DFT results

HISS run on Zn2Sn2AsBiSb2 in C2, no. 5 finished: mixing energy relative to Zn2Sn2AsSb3 and Zn2Sn2AsBi3 in the C2 structure = -1.563 meV atom⁻¹